Calculated properties

compound & symmetry & case & functional & remark & result \\
\hline
Rb4Te3Se & Pm & - & HSE & - & volume 39.7 Å³ per atom \\
Al1 Li1 O6 Sn2 & Pmm2 & - & GGA-PBEsol & doubtful: the gap is so narrow that the bands may be crossed or inverted & computed direct gap E$_{g}$,dir 0.717 eV \\
Al1 As4 Ga5 Sb2 & P3m1 & biaxially strained by -1.2% in the (0001) plane & HSE & - & computed direct gap E$_{g}$,dir 0.487 eV \\
Fe4 Ge2 Ir1 Pd1 & P$\bar{4}$m2 & - & rev-vdW-DF2 & - & density of states within about 0.2 eV of the Fermi energy 0.650 states/eV per atom; spin polarization near E$_{F}$ -47.95 %; max. atomic spin moment m$_{s}$ 2.631 μ_B \\
Ag1 Cu1 In1 Te3 & Cm & - & MACE-MPA-0 (machine-learned potential) & - & G$_{VRH}$ 10.83 GPa; VRH Young's modulus 29.74 GPa; Poisson's ratio ν$_{H}$ in the Hill approximation 0.374; longitudinal wave velocity of the polycrystalline aggregate 3.036 km s⁻¹; speed of sound (shear waves, polycrystal) 1.363 km s⁻¹; Debye temperature Θ$_{D}$ from the average sound velocity 144.5 K \\
C$_{11}$H$_{12}$FIN$_{4}$O$_{3}$ & P1 & pressurized to 2 GPa & r2SCAN+D3(BJ) & doubtful: two programs disagree under rVV10 & CBM effective mass 1.60 mₑ \\
Ba2 O5 Pd3 & Cmmm & pressurized to 15 GPa & PBEsol+DMFT & - & largest long-lived d-shell local moment in the paramagnetic state 0.024 μ_B; maximum instantaneous local moment of a d shell 0.800 μ_B \\
Se2 Th1 & P4/nmm & - & GGA-PBEsol & - & formation enthalpy -1.65 eV per atom \\
F6 K2 Ru1 & P$\bar{3}$m1 & - & GGA-PBEsol & - & volume 14.6 Å³ per atom \\
Cr1 Rh1 Ta2 V2 & Cm & - & HSE & - & computed energy band gap 0.00 eV \\
Hf2 In1 Mo1 & P4/mmm & - & MACE-MPA-0 (machine-learned potential) & - & formation enthalpy -0.22 eV per atom \\
Co2 Mo1 Ru1 & I4/mmm & - & SevenNet-0 (machine-learned potential) & doubtful: it relaxed to a cell whose proportions differ from the given one's by over 8% & bulk modulus K 277 GPa \\
Co1 Ir2 W1 & I4/mmm & - & GGA-PBEsol & - & net magnetic moment μ 0.33 Bohr magnetons per atom \\
MnTiBr6 & R-3 & - & HSE & - & net magnetic moment μ 0.62 Bohr magnetons per atom \\
Ag4 Au2 Mn2 Pd3 & C2/m & ferromagnetic (001) planes stacked antiferromagnetically & r2SCAN+rVV10 & - & net magnetic moment μ 0.00 Bohr magnetons per atom \\
Co2 Hf1 Ni1 O6 & R3 & biaxially strained by +0.8% in the (0001) plane & HISS & - & orientationally averaged effective hole mass (harmonic average) 5.732 mₑ; max. atomic spin moment m$_{s}$ 1.748 μ_B \\